Computed values

## ThSeF2 (Pmmn), lattice parameters set to ThSF2 values
DFT (r2SCAN) results
remark: doubtful
CBM effective mass: 2.03 m₀